- Cd2TeS in P-4m2, tetragonal: r2SCAN+rVV10 shifted to the HSE06 gap n_∞ 2.53, high-frequency dielectric constant ε_∞ 6.40, 589 nm refractive index 2.70, Δn (long-wavelength limit) 0.014, Δn(589 nm) 0.105, lowest photon energy with direct absorption coefficient α_dir ≥ 1 μm⁻¹ 1.43 eV
- KMnP4O12 in C2/m: r2SCAN+U shifted to the HSE06 gap n_∞ 1.56, high-frequency dielectric constant ε_∞ 2.44, 589 nm refractive index 1.58, Δn (long-wavelength limit) 0.051, Δn(589 nm) 0.061, constringence 42
- CsLaCdTe3 in Cmcm: r2SCAN+rVV10 shifted to the HSE06 gap n_∞ 2.50, high-frequency dielectric constant ε_∞ 6.23, 589 nm refractive index 2.76, Δn (long-wavelength limit) 0.131, Δn(589 nm) 0.189, lowest photon energy with direct absorption coefficient α_dir ≥ 1 μm⁻¹ 2.59 eV
- GdTeCl in P4/nmm, tetragonal: r2SCAN+rVV10 shifted to the HSE06 gap n_∞ 2.89, high-frequency dielectric constant ε_∞ 8.38, 589 nm refractive index 3.26, Δn (long-wavelength limit) 0.201, Δn(589 nm) 0.264, lowest photon energy with direct absorption coefficient α_dir ≥ 1 μm⁻¹ 1.53 eV
- Sr3PdIrO6 in C2/c, monoclinic: r2SCAN shifted to the HSE06 gap n_∞ 2.25, high-frequency dielectric constant ε_∞ 5.07, 589 nm refractive index 2.33, Δn (long-wavelength limit) 0.231, Δn(589 nm) 0.546, lowest photon energy with direct absorption coefficient α_dir ≥ 1 μm⁻¹ 1.64 eV
- Er2Cu2O5 in Pna21, orthorhombic: r2SCAN shifted to the HSE06 gap n_∞ 1.97, high-frequency dielectric constant ε_∞ 3.89, 589 nm refractive index 2.02, Δn (long-wavelength limit) 0.087, Δn(589 nm) 0.105, constringence 26
- Rb2ZnF6 in Fm-3m, cubic: r2SCAN shifted to the HSE06 gap n_∞ 1.82, high-frequency dielectric constant ε_∞ 3.31, 589 nm refractive index 2.36, lowest photon energy with direct absorption coefficient α_dir ≥ 1 μm⁻¹ 2.29 eV, theoretical excess of the optical onset over the energy gap 0.21 eV, lowest photon energy with direct absorption coefficient α_dir ≥ 10 μm⁻¹ 2.37 eV
- RbCu2H3 in Cmcm, orthorhombic: r2SCAN shifted to the HSE06 gap n_∞ 2.10, high-frequency dielectric constant ε_∞ 4.39, 589 nm refractive index 2.28, Δn (long-wavelength limit) 0.442, Δn(589 nm) 0.629, constringence 6.2
- Na8Mn4O11 in P1, triclinic: r2SCAN+U shifted to the HSE06 gap n_∞ 2.02, high-frequency dielectric constant ε_∞ 4.07, 589 nm refractive index 2.12, Δn (long-wavelength limit) 0.177, Δn(589 nm) 0.217, constringence 13
- NaAg2RhCl8 in P-1, triclinic: r2SCAN+rVV10 shifted to the HSE06 gap n_∞ 2.57, high-frequency dielectric constant ε_∞ 6.62, 589 nm refractive index 1.91, Δn (long-wavelength limit) 0.670, Δn(589 nm) 0.219, lowest photon energy with direct absorption coefficient α_dir ≥ 1 μm⁻¹ 1.49 eV
- Li3InH6 in P21/c, monoclinic: r2SCAN shifted to the HSE06 gap n_∞ 2.02, high-frequency dielectric constant ε_∞ 4.07, 589 nm refractive index 2.09, Δn (long-wavelength limit) 0.058, Δn(589 nm) 0.068, constringence 19
- BiCoPa2O8 in I-4: r2SCAN+U shifted to the HSE06 gap n_∞ 2.41, high-frequency dielectric constant ε_∞ 5.83, 589 nm refractive index 2.64, Δn (long-wavelength limit) 0.002, Δn(589 nm) 0.038, lowest photon energy with direct absorption coefficient α_dir ≥ 1 μm⁻¹ 2.11 eV
- TlTaTeO6 in P312, trigonal: r2SCAN shifted to the HSE06 gap n_∞ 1.96, high-frequency dielectric constant ε_∞ 3.82, 589 nm refractive index 2.01, Δn (long-wavelength limit) 0.068, Δn(589 nm) 0.065, lowest photon energy with direct absorption coefficient α_dir ≥ 1 μm⁻¹ 3.63 eV
- alpha-CoV2O6: r2SCAN+U shifted to the HSE06 gap n_∞ 2.38, high-frequency dielectric constant ε_∞ 5.66, 589 nm refractive index 2.52, Δn (long-wavelength limit) 0.246, Δn(589 nm) 0.300, constringence 12
- AcFePtO6 in P312, trigonal: r2SCAN+U shifted to the HSE06 gap n_∞ 2.74, high-frequency dielectric constant ε_∞ 7.51, 589 nm refractive index 2.63, Δn (long-wavelength limit) 0.354, Δn(589 nm) 0.710, lowest photon energy with direct absorption coefficient α_dir ≥ 1 μm⁻¹ 1.71 eV
- RbLiPaSe3 in Cmcm, orthorhombic: r2SCAN+rVV10 shifted to the HSE06 gap n_∞ 2.18, high-frequency dielectric constant ε_∞ 4.74, 589 nm refractive index 2.27, Δn (long-wavelength limit) 0.172, Δn(589 nm) 0.210, lowest photon energy with direct absorption coefficient α_dir ≥ 1 μm⁻¹ 2.64 eV